First-principles data

P₄PdSi₃ in No. 121, (110) facet, terminated by Si₂P₂ over PdSiP₂, from the bulk band edges
functional: DFT-r2SCAN
electron affinity (EA): 4.60 eV

perovskite NaO₃U, (001) facet, terminated by 2 O over O, from the bulk band edges
functional: r2SCAN+U
electron affinity (EA): 2.47 eV

orthorhombic H₂NNa, (001) facet, terminated by Na over 2 H, from the bulk band edges
functional: DFT-r2SCAN
electron affinity (EA): 2.76 eV

ordered CuGaTe₁.₅S₀.₅ in No. 5, (111̄) facet, terminated by CuGaTeS over GaTe, from the bulk band edges
functional: DFT-HSE06
electron affinity (EA): 3.89 eV

AsCuIn₂Te₂ in No. 119, (001) facet, terminated by half a plane of Cu over Te, from the bulk band edges
functional: r2SCAN+rVV10
electron affinity (EA): 4.60 eV

CuMnO₂ in No. 12, (311̄) facet, terminated by CuMnO₂ over CuMnO₂, from the bulk band edges
functional: DFT-HSE06
electron affinity (EA): 3.32 eV

BaCu2S2 in Pnma, (100) surface, ending in Ba over S, from the bulk band edges
functional: DFT-HSE06
electron affinity (EA): 1.24 eV

MgZnPtO4 in Imma, (110) surface, ending in half a plane of Zn over 2 O, from the bulk band edges
functional: DFT-HSE06
electron affinity (EA): 3.63 eV

BeGe₂N₄Zn in No. 82, (110) facet, terminated by ZnGeN₂ over N, from the bulk band edges
functional: DFT-HSE06
electron affinity (EA): 2.61 eV

BeCdO₂ in No. 122, (101) facet, terminated by half a plane of O over Cd, from the bulk band edges
functional: DFT-r2SCAN
electron affinity (EA): 3.70 eV

AgDySe₂ in No. 19, (001) facet, terminated by Se over DyAg, Se and Se, from the bulk band edges
functional: DFT-HSE06
remark: 4f levels left out
electron affinity (EA): 4.29 eV

BiLa₃Se₆ in No. 36, (010) facet, terminated by Bi over 3 Se and 3 La, from the bulk band edges
functional: DFT-HSE06
electron affinity (EA): 4.05 eV

ordered In₀.₂₅Al₀.₇₅As in No. 215, (210) facet, terminated by half a plane of InAl over As, from the bulk band edges
functional: DFT-HSE06
electron affinity (EA): 3.49 eV

F₆MgSn₂ in No. 14, (011) facet, terminated by F over F and Sn, from the bulk band edges
functional: DFT-HSE06
electron affinity (EA): 1.58 eV

alpha-Ge₃N₄, (0001) facet, terminated by 3 N over Ge₃N, from the bulk band edges
functional: DFT-HSE06
electron affinity (EA): 3.82 eV

SrAl2O4 in P21, (100) surface, ending in O over 2 O, from the bulk band edges
functional: DFT-r2SCAN
electron affinity (EA): 1.68 eV

SrFeF5 in P21/c, (001) surface, ending in F over F and F, from the bulk band edges
functional: r2SCAN+U
electron affinity (EA): 5.15 eV

O₅Se₂Sr in No. 2, (010) facet, terminated by O over O and O, from the bulk band edges
functional: DFT-r2SCAN
electron affinity (EA): 3.63 eV

Cd2GeSiAs4 in I-4, (001) surface, ending in half a plane of As over CdSi, from the bulk band edges
functional: r2SCAN+rVV10
electron affinity (EA): 4.63 eV

beta-O₉P₂Zr₂, (100) facet, terminated by 2 O over Zr₂O₅P₂, from the bulk band edges
functional: DFT-r2SCAN
electron affinity (EA): 3.29 eV

IrLa₂O₆Zn in No. 14, (113̄) facet, terminated by O over 3 O, from the bulk band edges
functional: DFT-r2SCAN
electron affinity (EA): 4.58 eV

Cl₂O₇Sm₂Ta₂ in No. 12, (010) facet, terminated by Cl2O7Sm2Ta2 over Cl2O7Sm2Ta2, from the bulk band edges
functional: DFT-HSE06
remark: 4f levels left out
electron affinity (EA): 2.72 eV

Sr2ScSbO6 in P21/c, (001) surface, ending in Sr2O2 over 2 O, from the bulk band edges
functional: DFT-r2SCAN
electron affinity (EA): -0.13 eV

CaO₄V₂ in No. 20, (001) facet, terminated by O over V, from the bulk band edges
functional: r2SCAN+U
electron affinity (EA): 3.09 eV

Ga₂O₇V₂ in No. 15, (101̄) facet, terminated by 2 O over V (out of GaV), Ga (out of GaV) and O, from the bulk band edges
functional: r2SCAN+U
electron affinity (EA): 5.09 eV

IrSb2 in P21/c, (100) surface, ending in Sb over Ir, from the bulk band edges
functional: DFT-r2SCAN
electron affinity (EA): 4.26 eV

GaVO3 in P63/mmc, (10-10) surface, ending in GaO2 over V2O2, from the bulk band edges
functional: r2SCAN+U
electron affinity (EA): 3.54 eV

sillenite-type Bi₁₂GeO₂₀, (100) facet, terminated by half a plane of O over 2 O, from the bulk band edges
functional: DFT-r2SCAN
electron affinity (EA): 2.05 eV

K₄O₁₂SrU₃ in No. 229, (100) facet, terminated by half a plane of K₄O₂ over O, from the bulk band edges
functional: DFT-r2SCAN
electron affinity (EA): 1.88 eV

C₆H₃Li₂N₃O₇ in No. 4, (101̄) facet, terminated by H (out of LiH) over H (out of NH), CO (out of LiCO₂N), CH, half a plane of O, LiON (out of LiCO₂N), C, O, N (out of NH), CON, Li (out of LiH) and O, from the bulk band edges
functional: DFT-HSE06
electron affinity (EA): 3.32 eV

CaSe₆Sr₅ in No. 12, (131) facet, terminated by CaSe6Sr5 over CaSe6Sr5, from the bulk band edges
functional: r2SCAN+rVV10
electron affinity (EA): 2.24 eV

SSe₂Zn₃ in No. 9, (010) facet, terminated by Zn₂SeS over Zn₂Se₂, from the bulk band edges
functional: DFT-r2SCAN
electron affinity (EA): 3.86 eV